First-principles data

We ran r2SCAN on Mo3Ni2AgAl15 (Cm, #8) and found that its mean bond length between the Mo site and its 12 nearest neighbours is 2.796 Å.